RPBE on r2SCAN+rVV10 geometries predicts that one Bi atom on free-standing monolayer 1H-MoS2 with Re in place of one Mo (remark: not checked against measurements; assumes that the spin changes freely) has a barrier to pass through the sheet from its deepest site of 7.13 eV. rev-vdW-DF2 on r2SCAN+rVV10 geometries gives one Sn atom on suspended single-layer 1H-MoTe2 containing one Mo vacancy (remark: not checked against measurements; leaving the opening costs more) a barrier to pass through the sheet from its deepest site of 1.82 eV.